According to HSE06, substitutional Ir on the Te site in paratellurite (TeO2) has a minimum Ir–O interatomic distance in charge state -5 of 2.04 Å and an Ir dopant offset from the lattice site at q = -5 of 0.76 Å.